Calculated properties

- intermetallic LaY (P6̄m2, no. 187), (112̄0) face, slab thickness = 10.9 Å: PBEsol (remark: doubtful) average DOS within approximately ±0.2 eV of the Fermi level 1.736 states/eV per atom
- intermetallic Cu₂NiSn (P2₁/m, no. 11), (010) face, slab thickness = 4.3 Å: AM05 average DOS within approximately ±0.2 eV of the Fermi level 0.646 states/eV per atom
- CoI2 (P-3m1), sheet, 1 layer: rev-vdW-DF2 average DOS within approximately ±0.2 eV of the Fermi level 0.864 states/eV per atom, spin polarisation near the Fermi level 99.08 %, maximum local spin moment 0.893 μ_B
- ThCr2Si2-type BaPd₂As₂, (100) face, slab thickness = 6.7 Å: PBE average DOS within approximately ±0.2 eV of the Fermi level 0.543 states/eV per atom
- intermetallic WMo₂, (110) surface slab, around 9 Å in thickness: PBEsol average DOS within approximately ±0.2 eV of the Fermi level 0.836 states/eV per atom
- bcc Fe (Im-3m), (111) surface, 4.0 Å film: optB88-vdW average DOS within approximately ±0.2 eV of the Fermi level 1.172 states/eV per atom, spin polarisation near the Fermi level -6.51 %, maximum local spin moment 2.942 μ_B
- S5 Se1 Sn2 Ta1 (Cm, no. 8), ultrathin sheet, number of layers: 1: PBE+D3(BJ) average DOS within approximately ±0.2 eV of the Fermi level 0.213 states/eV per atom
- δ-TiH₂ (Fm3̄m, no. 225), (111) face, slab thickness = 15.3 Å: PBEsol average DOS within approximately ±0.2 eV of the Fermi level 0.691 states/eV per atom
- C40 VSi2 (P6422), (0001) surface, 6.4 Å film: PBEsol average DOS within approximately ±0.2 eV of the Fermi level 0.729 states/eV per atom, spin polarisation near the Fermi level -1.89 %, maximum local spin moment 1.070 μ_B
- Hf₂TiMoC₄ (hafnium titanium molybdenum carbide) (C2/m, no. 12): PBEsol average DOS within approximately ±0.2 eV of the Fermi level 0.340 states/eV per atom
- ZrMoIr₂Si₂ (zirconium molybdenum iridium silicide) (Pmc2₁, no. 26), (010) face, slab thickness = 14.5 Å: PBEsol average DOS within approximately ±0.2 eV of the Fermi level 0.698 states/eV per atom
- LaCo2B2 (I4/mmm), (100) surface, 7.1 Å film: PBEsol average DOS within approximately ±0.2 eV of the Fermi level 0.736 states/eV per atom
- Mo3ReS8 (Pm), sheet, 2 layers: PBE average DOS within approximately ±0.2 eV of the Fermi level 0.451 states/eV per atom
- TaWO4 (Cmmm): PBEsol (remark: doubtful) average DOS within approximately ±0.2 eV of the Fermi level 0.424 states/eV per atom
- C1 Hf1 N1 Zr1 (P2₁/m, no. 11), (010) face, slab thickness = 6.5 Å: PBEsol average DOS within approximately ±0.2 eV of the Fermi level 0.482 states/eV per atom
- intermetallic TiMo₅ (P4/mmm, no. 123), (101) face, slab thickness = 9.0 Å: LDA average DOS within approximately ±0.2 eV of the Fermi level 0.934 states/eV per atom
- fluorite-type CoSi₂, (111) face, slab thickness = 9.2 Å: PBE average DOS within approximately ±0.2 eV of the Fermi level 0.673 states/eV per atom
- B1 ZrN, (001) face, slab thickness = 11.4 Å: LDA average DOS within approximately ±0.2 eV of the Fermi level 0.336 states/eV per atom
- BaTl2 (P63/mmc), (10-11) surface, 8.0 Å film: LDA average DOS within approximately ±0.2 eV of the Fermi level 0.760 states/eV per atom
- HfNb2CN2 (P-3m1), (10-10) surface, 5.5 Å film: PBEsol average DOS within approximately ±0.2 eV of the Fermi level 0.481 states/eV per atom
- C2 Nb4 P1 S1 (P6̄m2, no. 187), (112̄0) face, slab thickness = 5.0 Å: r2SCAN average DOS within approximately ±0.2 eV of the Fermi level 0.499 states/eV per atom
- Ge1 Pd2 Si1 (Pmc2₁, no. 26): LDA average DOS within approximately ±0.2 eV of the Fermi level 0.244 states/eV per atom
- rock-salt LaSb (Fm-3m), (001) surface, 9.8 Å film: PBE (remark: doubtful) average DOS within approximately ±0.2 eV of the Fermi level 0.082 states/eV per atom
- C1 Ge1 Si2 (R3m, no. 160), (112̄0) face, slab thickness = 6.8 Å: LDA average DOS within approximately ±0.2 eV of the Fermi level 0.294 states/eV per atom
- B1 N2 Sc1 (C2/m, no. 12), (001) face, slab thickness = 9.8 Å: PBEsol average DOS within approximately ±0.2 eV of the Fermi level 0.141 states/eV per atom
- Hf2ZrMoC4 (C2/m), (010) surface, 6.5 Å film: PBEsol average DOS within approximately ±0.2 eV of the Fermi level 0.405 states/eV per atom
- WMoSi₄ (tungsten molybdenum silicide) (C2/m, no. 12), (100) face, slab thickness = 11.8 Å: optB88-vdW average DOS within approximately ±0.2 eV of the Fermi level 0.402 states/eV per atom
- MoGe2 (Pnma), (010) surface, 5.2 Å film: r2SCAN average DOS within approximately ±0.2 eV of the Fermi level 0.486 states/eV per atom
- Rh, (111) film, about 11 Å thick, with Pd for the outermost Rh: PBEsol average DOS within approximately ±0.2 eV of the Fermi level 1.336 states/eV per atom
- WP₂ (tungsten phosphide) (C2/m, no. 12), (100) face, slab thickness = 14.9 Å: r2SCAN average DOS within approximately ±0.2 eV of the Fermi level 0.404 states/eV per atom
- vulcanite (CuTe) (Pmmn), sheet, 3 layers: LDA average DOS within approximately ±0.2 eV of the Fermi level 0.349 states/eV per atom
- intermetallic RuPt (P6̄m2, no. 187), (112̄0) face, slab thickness = 8.2 Å: PBEsol average DOS within approximately ±0.2 eV of the Fermi level 1.420 states/eV per atom